| compound | system | functional | remark | Ea from the adsorbed reactant [eV] |
|---|---|---|---|---|
| SiH(a) → H(a) + Si(a) on the Ru(0001) surface predosed with fluorine to a coverage of 11.8 atoms/nm² | 1.02 nm² of surface per periodic cell | r²SCAN+rVV10//rev-vdW-DF2 | the same calculation in rev-vdW-DF2 missed its lab check on clean surfaces' barriers; an adsorbed state may be short-lived; only an estimate, as no saddle converged | 0.78 |
| surface reaction MoO₂(CH₃)Br_ads → MoO₂Br_ads + CH₃_ads over Mo(111) | - | optB88-vdW//rev-vdW-DF2 | the same calculation in rev-vdW-DF2 missed its lab check | 0.02 |
| the reaction Rh(C2H5)(PF3)2* → Rh(C2H4)(PF3)2* + H* on Rh(111) | - | rev-vdW-DF2 | this method missed its lab check | 0.59 |